DFT results

When a neutral native Ga interstitial in Cr$_{3}$GaTiSe$_{8}$ in R3m (cell size N$_{atoms}$ = 26) is calculated with DFT (PBEsol), the average DOS within approximately ±0.4 eV of the Fermi level is 0.323 states/eV per atom, the electron spin polarization in an energy window around E$_{F}$ is -29.27 %, the net spin magnetization integrated over the cell is 17.08 μ_B and the largest atomic spin magnetic moment is 2.709 μ_B.